Simulation summary

Task: estimate the LDA result for FeGa2 in Fddd.
Answer: max. Γ phonon freq. (computed cell) 324.1 1/cm